Computed values

r2SCAN run on YZr₃F₁₅ (yttrium zirconium fluoride) [P-1, No. 2] finished: mean Bader charge (Y) = 2.45 e, mean Bader charge (Zr) = 2.93 e, mean Bader charge (F) = -0.75 e
r2SCAN run on Ag₂MgScF₇ (silver magnesium scandium fluoride) [Imm2, No. 44] finished: mean Bader charge (Ag) = 0.81 e, mean Bader charge (Mg) = 1.80 e, mean Bader charge (Sc) = 2.25 e, mean Bader charge (F) = -0.81 e
r2SCAN run on Ra₂EuB₆O₁₂ [R-3, No. 148] finished: mean Bader charge (Ra) = 1.72 e, mean Bader charge (Eu) = 1.67 e, mean Bader charge (B) = 2.41 e, mean Bader charge (O) = -1.63 e
r2SCAN run on KBeCrS₃ (potassium beryllium chromium sulfide) [Cmcm, No. 63] finished: mean Bader charge (K) = 0.84 e, mean Bader charge (Be) = 1.68 e, mean Bader charge (Cr) = 1.43 e, mean Bader charge (S) = -1.31 e
r2SCAN+rVV10 run on C6H12N6O8Pt [P21/c] finished: mean Bader charge (Pt) = 0.93 e, mean Bader charge (C) = 1.76 e, mean Bader charge (O) = -1.19 e, mean Bader charge (N) = -1.30 e, mean Bader charge (H) = 0.49 e
r2SCAN+rVV10 run on Cs₂KGdBr₆ (cesium potassium gadolinium bromide) [Fm-3m, No. 225] finished: mean Bader charge (Cs) = 0.89 e, mean Bader charge (K) = 0.82 e, mean Bader charge (Gd) = 2.00 e, mean Bader charge (Br) = -0.77 e
r2SCAN run on MgZn4(Se2O4)(Se2O5)2(SeO3)2 [P1] finished: mean Bader charge (Mg) = 1.76 e, mean Bader charge (Zn) = 1.42 e, mean Bader charge (Se) = 1.95 e, mean Bader charge (O) = -1.15 e
r2SCAN+rVV10 run on BaLaAuTe₃ (barium lanthanum gold telluride) [Pnma, No. 62] finished: mean Bader charge (Ba) = 1.40 e, mean Bader charge (La) = 1.74 e, mean Bader charge (Au) = -0.51 e, mean Bader charge (Te) = -0.88 e
r2SCAN+rVV10 run on FeZr₆Cl₁₅ (iron zirconium chloride) [Im-3m, No. 229] finished: mean Bader charge (Fe) = -2.05 e, mean Bader charge (Zr) = 2.02 e, mean Bader charge (Cl) = -0.67 e
r2SCAN+rVV10 run on NiInTe2 [I-42d] finished: mean Bader charge (Ni) = 0.08 e, mean Bader charge (In) = 0.71 e, mean Bader charge (Te) = -0.40 e
r2SCAN+U run on Mn₂Ga₄O₉ (manganese gallium oxide) [C2/c, No. 15] finished: mean Bader charge (Mn) = 1.84 e, mean Bader charge (Ga) = 2.00 e, mean Bader charge (O) = -1.30 e
r2SCAN run on HfFe4P2 [P42/mnm] finished: mean Bader charge (Hf) = 1.77 e, mean Bader charge (Fe) = 0.21 e, mean Bader charge (P) = -1.30 e
r2SCAN+U run on Y₂BiPuO₈ (yttrium bismuth plutonium oxide) [Cmmm, No. 65] finished: mean Bader charge (Y) = 2.28 e, mean Bader charge (Bi) = 2.63 e, mean Bader charge (Pu) = 2.64 e, mean Bader charge (O) = -1.23 e
r2SCAN+rVV10 run on NaHoCl₄ (sodium holmium chloride) [P2/c, No. 13] finished: mean Bader charge (Na) = 0.89 e, mean Bader charge (Ho) = 2.13 e, mean Bader charge (Cl) = -0.76 e
r2SCAN run on La-Ni-In compound La₂NiIn₁₀ [I4/mmm, No. 139] finished: mean Bader charge (La) = 1.44 e, mean Bader charge (Ni) = -0.51 e, mean Bader charge (In) = -0.24 e
r2SCAN run on Nb-Ni-Ga compound NbNi₃Ga₂ [P4/mmm, No. 123] finished: mean Bader charge (Nb) = 0.88 e, mean Bader charge (Ni) = -0.50 e, mean Bader charge (Ga) = 0.32 e